compound, symmetry, system, theory, remark, result
Ta₂NbNi₃Al₆, No. 8, "neutral Al vacancy (site 4 of 6), 36-atom supercell", optPBE-vdW, -, density of states N(E) averaged over approximately E_F ± 0.4 eV 0.717 states/eV per atom
YScTa₂O₈, No. 3, -, MACE-MPA-0 (machine-learned potential), -, "Hill-averaged shear modulus G_H 53.10 GPa; isotropic Young's modulus in the Voigt–Reuss–Hill (VRH) scheme 141.9 GPa; isotropic Poisson ratio (VRH) 0.337; longitudinal sound velocity v_l (polycrystalline) 5.608 km s⁻¹; speed of sound (shear waves, polycrystal) 2.784 km s⁻¹; Debye temperature derived from elastic moduli 399.8 K"
LuInI₆, No. 5, "2D form, number of layers: 1", PBEsol+D3, -, E_vac − E_CBM 4.6 eV
Ag3BrI2, Imm2, "(010) surface, 13.5 Å film", PBEsol, -, surface energy σ 0.1 J/m2
CuAgZnSiTe₄, No. 5, -, PBEsol, -, excess enthalpy over a mechanical mixture of I4̄2m Cu₂ZnSiTe₄ and I4̄2m Ag₂ZnSiTe₄ 2.391 meV per atom
gamma-TiAl, P4/mmm, "Mo substituting for Al, 1 in 16", BEEF-vdW, doubtful: it includes the strain energy of another functional's geometry, substitution energy E_sub 0.7 eV
Pt6Ni5Al, C2/m, "(100) surface, 6.5 Å film", BEEF-vdW, doubtful: it includes the strain energy of another functional's geometry, surface energy σ 1.6 J/m2
RaSr₂F₆(1 0 0) slab, No. 139, 8.4 Å thin film, r2SCAN+rVV10, -, valence band maximum below the vacuum level 6.8 eV
FeCo₂Ni, No. 99, -, MEAM (force field), -, volume 11 Å^3/atom
Nb₂CN(1 1 0) slab, No. 36, 12.4 Å thin film, r2SCAN+SOC, doubtful: it includes the strain energy of another functional's geometry, surface energy σ 2.6 J/m2
LaZnSi, P63/mmc, "(11-20) surface, 6.3 Å film", PBEsol, -, surface energy σ 1.4 J/m2
CaPtAs, P-6m2, "neutral Ca vacancy, 24-atom cell, from the pure elements", r2SCAN, -, formation enthalpy 4.1 eV
1T-HfTe2, P-3m1, "Ca substituting for Hf, 1 in 9", r2SCAN+D3(BJ), -, substitution energy E_sub 0.1 eV
ZrNbW₄, No. 216, "Ta dopant on a Zr site, sublattice concentration 1/4", MS1, -, density of states N(E) averaged over approximately E_F ± 0.4 eV 0.695 states/eV per atom
Zr6RhSb2, P31m, "neutral Sb vacancy, 27-atom cell", r2SCAN+SOC, -, density of states N(E) averaged over approximately E_F ± 0.4 eV 0.900 states/eV per atom
TaNb₂Ru₅(1 0 0) slab, No. 55, 10.8 Å thin film, r2SCAN+SOC, -, density of states N(E) averaged over approximately E_F ± 0.2 eV 0.646 states/eV per atom
ordered Sn₀.₄Si₀.₆, No. 8, "neutral Si vacancy (site 2 of 6), 30-atom supercell", r2SCAN+SOC, doubtful: a label or description may not fit the structure that was computed, density of states N(E) averaged over approximately E_F ± 0.4 eV 0.161 states/eV per atom
potassium metaborate, No. 167, "Si dopant on a B site, sublattice concentration 1/12", PBEsol, -, net spin magnetic moment per cell 1 μB; largest on-site spin moment 0.051 μB
V8Al3Ga, Immm, -, PET-MAD-S 1.6 (machine-learned potential), -, Hill-averaged shear modulus G_H 67.85 GPa; isotropic Young's modulus in the Voigt–Reuss–Hill (VRH) scheme 176.5 GPa; maximum zone-centre vibrational frequency of the computational cell 354.8 cm-1; excess enthalpy over a mechanical mixture of I4/mmm V₂Ga and I4/mmm V₂Al -0.861 meV per atom; isotropic Poisson ratio (VRH) 0.300; longitudinal sound velocity v_l (polycrystalline) 6.556 km s⁻¹
RbCuTe₃, No. 15, "Zn dopant on a Cu site, sublattice concentration 1/6", r2SCAN, -, substitution energy E_sub -0.5 eV
Ru₃B(1 1 0) slab, No. 63, 5.3 Å thin film, r2SCAN+D3(BJ)-ATM+SOC, doubtful: it includes the strain energy of another functional's geometry, surface energy σ 3.7 J/m2
MgAgInS₃, No. 8, -, SCAN, doubtful, reciprocal of the direction-averaged inverse hole effective mass 1.128 m_0
WV₂O₅N, No. 7, long dopant–dopant distance, OFR2, doubtful: it includes the strain energy of another functional's geometry, defect–defect interaction energy (negative if attractive) -0.056 eV
TiNb₂Mo, No. 225, "W dopant on a Nb site, sublattice concentration 1/32", r2SCAN+rVV10, -, density of states N(E) averaged over approximately E_F ± 0.4 eV 1.326 states/eV per atom